Crystal  Symmetry  Case  Functional  Remark  Result
α-CaF2  -  W_i  DFT-HSE06  a lower state may be missing; spin-orbit coupling matters here, and is left out; less sure for a partly filled d or f shell; the host's gap may be too narrow; this method missed its lab check  (+4/+3) defect level above the top of the valence band 3.58 eV; (+4/+3) defect level below the bottom of the conduction band 5.86 eV; (+3/+2) defect level above the top of the valence band 4.74 eV; (+3/+2) defect level below the bottom of the conduction band 4.71 eV; (+2/+1) defect level above the top of the valence band 7.35 eV; (+2/+1) defect level below the bottom of the conduction band 2.09 eV
monoclinic ZrO2  P2_1/c  As_i  DFT-HSE06  a lower state may be missing; an unsure finite-size correction; the host's gap may be too narrow; this method missed its lab check  (+5/+3) defect level above the top of the valence band 1.38 eV; (+5/+3) defect level below the bottom of the conduction band 3.89 eV
β-Ga2O3  C2/m  Na_Ga, in its lowest form at each charge  DD-r2SCAN  not checked against measurements  (0/−1) defect level above the top of the valence band 1.71 eV; pressure derivative of the (0/-1) level position above the valence-band maximum 6 meV/GPa; linear pressure coefficient of E_CBM − ε(0/-1) 39 meV/GPa
MgO  -  S_O, in its lowest form at each charge  DFT-r2SCAN  one charge would lose its carrier to a band; not checked against measurements  (+2/+1) defect level above the top of the valence band -0.71 eV; pressure derivative of the (+2/+1) level position above the valence-band maximum -30 meV/GPa; linear pressure coefficient of E_CBM − ε(+2/+1) 91 meV/GPa
LiNbO3-type LiTaO3  -  W_i  G0W0@r2SCAN + r2SCAN relaxation energies  a lower state may be missing; spin-orbit coupling matters here, and is left out; less sure for a partly filled d or f shell; an unsure finite-size correction; the host's gap is unsure; the guest may have taken a host atom's site; not converged with the cell's size; not checked against measurements  (+6/+5) defect level above the top of the valence band 3.17 eV
rhombohedral GeTe  -  Ar_i  r2SCAN+rVV10 with HSE06 band edges  the carriers may be the host's own; a charge may not be stable; a lower state may be missing; the guest may have taken a host atom's site; spin-orbit coupling matters here, and is left out; this method missed its lab check  (0/−2) defect level above the top of the valence band 0.45 eV; (0/−2) defect level below the bottom of the conduction band 0.27 eV
ZnInGaO4  R3m  interstitial Si  HSE06 + a hydrogenic model with r2SCAN's band mass  a lower state may be missing; a less sure level; the host's gap may be too narrow; this method missed its lab check  (+2/+1) defect level above the top of the valence band 2.93 eV; (+2/+1) defect level below the bottom of the conduction band 0.11 eV; (+1/0) defect level above the top of the valence band 3.01 eV; (+1/0) defect level below the bottom of the conduction band 0.03 eV
HfO2  Pca21  Ti on Hf's site, in its lowest form at each charge  DFT-r2SCAN  not checked against measurements  (−1/−2) defect level above the top of the valence band 4.36 eV; pressure derivative of the (-1/-2) level position above the valence-band maximum 30 meV/GPa; linear pressure coefficient of E_CBM − ε(-1/-2) -19 meV/GPa
added Tl atom in a-InGaZnO4  -  mean over cells' lowest sites  DD-PBE0 on r2SCAN geometries  not checked against measurements; a learned potential made the glass; charge or spin leaves the guest in some cells; an electronic state is unsure; a charge between them is left out, as it didn't stay on the guest  (+3/+1) defect level above the top of the valence band 1.95 eV
1T-HfS2  P-3m1  La_Hf  r2SCAN+rVV10 with HSE06 band edges  not converged with the cell's size; a charge may not be stable; less sure for a partly filled d or f shell; this method missed its lab check  (+3/−1) defect level above the top of the valence band 0.12 eV; (+3/−1) defect level below the bottom of the conduction band 1.73 eV
B-Ta2O5  -  Se_O, on the 8f site with 2 Ta neighbours at a mean 1.92 Å  r2SCAN with HSE06 band edges  the host's gap is unsure  (+4/+2) defect level above the top of the valence band 2.50 eV; (+4/+2) defect level below the bottom of the conduction band 2.24 eV; (+2/0) defect level above the top of the valence band 2.67 eV; (+2/0) defect level below the bottom of the conduction band 2.07 eV
2H-MoS2  -  Na_Mo  G0W0@r2SCAN + r2SCAN+rVV10 relaxation energies  a charge may not be stable; a lower state may be missing; an unsure finite-size correction; a doubtful quasiparticle; not converged with the cell's size; not checked against measurements  (−2/−3) defect level above the top of the valence band 1.52 eV
β-Si3N4  P6_3/m  As_Si, in its lowest form at each charge  DD-r2SCAN  not checked against measurements  (−1/−3) defect level above the top of the valence band 5.53 eV; pressure derivative of the (-1/-3) level position above the valence-band maximum 14 meV/GPa; linear pressure coefficient of E_CBM − ε(-1/-3) 0 meV/GPa
α-Al2O3  R-3c  Pd on Al's site, net spin 0 μB at charge +1 and 1 μB at charge 0  DFT-r2SCAN  this method missed its lab check  (+1/0) defect level above the top of the valence band 2.34 eV; (+1/0) defect level below the bottom of the conduction band 4.81 eV
added Y atom in a-Si3N4  -  mean over cells' lowest sites  DFT-r2SCAN  not checked against measurements; a learned potential made the glass; the guest binds to a flaw of the glass in some cells  (+3/+1) defect level above the top of the valence band 0.83 eV
HfZrO4  Cmmm  Ge on Zr's site  G0W0@r2SCAN + r2SCAN relaxation energies  the host's gap may be too narrow; not converged with the cell's size; not checked against measurements  (0/−2) defect level above the top of the valence band 4.17 eV
4H-SiC  -  Co_Si, on the hexagonal site of Si, net spin 1 μB at charge 0 and 2 μB at charge -1, in a metastable form at charge -1  DFT-HSE06  -  (0/−1) defect level above the top of the valence band 1.28 eV; (0/−1) defect level below the bottom of the conduction band 1.86 eV
low quartz (SiO2)  -  Vac_O–Hf_Si complex, net spin 0 μB at charge +2 and 1 μB at charge +1, in a metastable form at charge +1  DFT-r2SCAN  it has rearranged away from the named sites; one charge is never the lowest (negative U); an unsure charge correction; this method missed its lab check  (+2/+1) defect level above the top of the valence band 3.75 eV; (+2/+1) defect level below the bottom of the conduction band 2.86 eV
added Al atom in a-Al2O3  -  mean over cells' lowest sites  DD-PBE0 on r2SCAN geometries  not checked against measurements; a learned potential made the glass; a charge between them is left out, as it didn't stay on the guest  (+3/+1) defect level above the top of the valence band 5.15 eV
O on an outer site of N in free-standing monolayer MoSi2N4  -  -  rev-vdW-DF2  a shallow level, mostly set by the cell's size; depends on the cell's size; such values missed their lab check  (+1/0) defect level above the top of the valence band 1.43 eV; (+1/0) defect level below the bottom of the conduction band 0.33 eV; ε(+1/0) − E_vac -4.15 eV
bixbyite In2O3  Ia-3  Ru on In's site, in its lowest form at each charge  DFT-HSE06  not checked against measurements  (+2/+1) defect level above the top of the valence band 1.32 eV; pressure derivative of the (+2/+1) level position above the valence-band maximum -10 meV/GPa; linear pressure coefficient of E_CBM − ε(+2/+1) 47 meV/GPa
Se on Sn's site in free-standing monolayer SnSe (puckered)  -  -  r2SCAN+rVV10  depends on the cell's size; the same atoms are lower as another defect; one charge is never the lowest in HSE06 (negative U); such values missed their lab check  (0/−1) defect level above the top of the valence band 0.27 eV; (0/−1) defect level below the bottom of the conduction band 1.11 eV; ε(0/-1) − E_vac -4.38 eV
cubic ordered In0.75Al0.25As  P-43m  Ru_In, an ordered alloy  r2SCAN+rVV10 with HSE06 band edges + a polaron self-interaction correction  spin-orbit coupling matters here, and is left out; less sure for a partly filled d or f shell  (+1/0) defect level above the top of the valence band 0.71 eV; (+1/0) defect level below the bottom of the conduction band 0.33 eV
Y_Se in free-standing monolayer 2H-MoSe2  -  -  rev-vdW-DF2  such values missed their lab check  (+1/0) defect level above the top of the valence band 0.21 eV; (+1/0) defect level below the bottom of the conduction band 1.29 eV; ε(+1/0) − E_vac -5.33 eV; (0/−1) defect level above the top of the valence band 1.15 eV; (0/−1) defect level below the bottom of the conduction band 0.35 eV; ε(0/-1) − E_vac -4.39 eV